gas-phase dissociative electron attachment e⁻ + LaH(NEtMe)2 → La(NEtMe)2 + H⁻ | ωB97M-V//ωB97X-D3(BJ) (remark: not checked against measurements) | thermochemical threshold energy at 0 K: 2.29 eV
clean monoclinic HfO2(001) slab, Cl atom (bonded to Al, and to 2 Hf of the surface; Cl-Al 2.26 Å, Cl-surface Hf 2.63 to 3.06 Å) of intact adsorbed AlCl3, coverage 0.95 per nm² | r²SCAN ΔSCF on r²SCAN+rVV10 geometries (remark: its lab check passed, but had no case like this; the surface is metastable, as it has a lower form; at best metastable, as a reacted form is lower) | core-level Cl 2p3/2 binding energy (from the vacuum level of the adsorbate-free surface, calibrated to one measured line): 204.47 eV
Sc-doped polar orthorhombic HfO2 (Pca2₁) with Sc on 6.25% of cation sites and charge-compensating vacancies on 1.56% of O sites, clamped to the polar phase's (111) plane at +3% biaxial strain, in its own lowest orientation, one quasi-random Hf30Sc2O63 cell | r²SCAN+rVV10 (remark: not checked against measurements) | theoretical band gap (counting any defect levels): 4.0 eV
Si3H8* dissociation into SiH3SiH2SiH2* and H* on Si-terminated TaSi2(10-12) with 6.5 preadsorbed I atoms per nm², 1.53 nm² cell | RPBE//rev-vdW-DF2 (remark: the surface itself rearranges; an adsorbed state may be short-lived; the search may have missed a lower arrangement of the layer; the barrier may be far too high, as the top wasn't joined to the reactant; no saddle, as the path falls straight to the products; further bonds break past the saddle) | energy of the proposed path's top above the separately adsorbed products: 1.08 eV
the reaction Rh(acac)(cod)* → Rh(acac)* + cod* on Rh(211) precovered with 7.3 CO per nm², 1.78 nm² cell, acac: acetylacetonate, cod: 1,5-cyclooctadiene | RPBE//rev-vdW-DF2 (remark: DFT didn't follow the whole path) | energy of the transition state relative to the gas-phase reactant: 5.72 eV
an O vacancy with added 2 H near the interface of orthorhombic Hf0.5Zr0.5O2(100) on amorphous SiO2, 1.9 Å into the amorphous SiO2 from interface 1 | HISS (remark: one site in one model; the passivant doesn't stay bonded at the defect; the same calculation in HSE06 missed its lab check) | transition level above valence band of orthorhombic Hf0.5Zr0.5O2 (+2/0): 4.33 eV | transition level above valence band of orthorhombic Hf0.5Zr0.5O2 (0/-2): 5.36 eV
α-cristobalite SiO2(101) terminated by 4.9 non-geminal single silanol groups per nm², reaction O-Ni(C5H5)* + H2 → O-NiH* + CpH (co-reactant's ligand exchange; following O-H* + NiCp2 → O-Ni(C5H5)* + CpH; the grafted Ni is bonded to one O of the surface), 1.63 nm² cell | r²SCAN+rVV10 (remark: not checked against measurements) | adsorption energy before reaction (negative if bound): -0.08 eV | reaction energy (from the separated reactants to the separated products): 1.64 eV | reaction energy (from the separated reactants to the separated products, at the best site found): 1.53 eV | reaction energy (from the separated reactants to the adsorbed products, before desorption): -0.05 eV | desorption energy of the gaseous product: 1.68 eV
*CNH2 → *CNH + *H on NiAl(100) (Al-terminated) | optB88-vdW//rev-vdW-DF2 (remark: not checked against measurements) | reaction energy (each species adsorbed separately): -1.09 eV
an S vacancy with added 2 F near the interface of amorphous HfO2 on monolayer WS2, 1.5 Å into the monolayer WS2 from interface 1 | HSE06+D3(BJ) (remark: one site in one model; this method missed its lab check) | isotropic O-17 hyperfine coupling of the atom with the most spin (charge state +1): -46.9 MHz
B1 MgO, defect pair of a B substitutional on Mg and a N substitutional on O (B_Mg–N_O), charge -2, atom: N with 1 B at 1.34 Å and 5 Mg at 2.07 to 2.18 Å, part of the defect | r²SCAN ΔSCF (remark: such values missed their lab check) | core-level N 1s binding-energy shift (relative to N on O's site at charge -1): 1.75 eV | initial-state part of the N 1s shift (relative to N on O's site at charge -1): 1.56 eV | final-state (screening) part of the N 1s shift (relative to N on O's site at charge -1): 0.19 eV
amorphous In-Zn mixed oxide with a molar In-to-Zn ratio of 1:2, O atom (neighbours Zn at 1.93 Å (which has 3 O), Zn at 2.01 Å (4 O), In at 2.18 Å (6 O), In at 2.20 Å (5 O); 2.59 Å from the defect) at an O vacancy (charge +2; the missing O was bonded to 3 In and 1 Zn; nearest metals In at 2.2 Å, Zn at 2.2 Å, In at 2.5 Å, In at 2.5 Å and Zn at 3.2 Å) | r2SCAN (remark: such values missed their lab check; a learned potential made the glass; includes a lasting rearrangement of the glass) | quadrupole coupling C_Q of ¹⁷O: 3.33 MHz | field-gradient asymmetry η: 0.47
reactant complex of the gas-phase insertion Ru(CH3)Cp(CO)2 + SiCl2 → Ru(SiCl2CH3)Cp(CO)2, singlet | ωB97X-D3(BJ) | Ru-C distance (bond that the reaction breaks): 2.14 Å | Ru-C Mayer bond order (bond that the reaction breaks): 0.94 | Ru-Si distance (bond that the reaction forms): 2.96 Å | Ru-Si Mayer bond order (bond that the reaction forms): 0.30 | Si-C distance (bond that the reaction forms): 4.83 Å | Si-C Mayer bond order (bond that the reaction forms): 0.00
Er_Al at the 180° (11-20) domain wall in wurtzite AlN, the armchair inversion boundary, charge 0, one defect per 107 Å² of wall | r²SCAN+rVV10 (remark: not checked against measurements) | binding energy to the wall (positive if they attract): 0.031 eV | size of its energy difference between the two domains: 0.000 eV
V_O close to the interface in SiO2/Si(001) model 2, 5.2 Å into the amorphous SiO2 from interface 1 | r2SCAN (remark: one site in one model; a metastable level in HSE06; the same calculation in HSE06 missed its lab check) | transition level above valence band of Si (+2/+1): 0.18 eV
β-Si3N4(0001) slab capped with 6.0 NH2/nm² and 6.0 NH/nm², etch step (*N)2(*NH)SiCl + HCl(g) + H2O(g) → (*N)(*NH)SiCl2 + *NH + H2O(g) (HCl breaking the Si-N back bond (to *N), with H2O as the proton's relay), 1.50 nm² cell | HSE06-D3(BJ)//r²SCAN+rVV10 (remark: not checked against measurements) | reaction energy (from the separated reactants to the separated products): 1.92 eV | reaction energy (from the separated reactants to the separated products, at the best site found): 0.78 eV | reaction energy (from the separated reactants to the adsorbed products, before desorption): 1.45 eV
amorphous mixed oxide of indium, gallium and zinc in the atomic proportions 4:1:1, O atom (bonded to 3 In at 2.03 to 2.14 Å), defect-free, quenched sample 5 | HSE06 on r²SCAN geometries (remark: such values missed their lab check; a learned potential made the glass) | quadrupole coupling C_Q of ¹⁷O: 5.43 MHz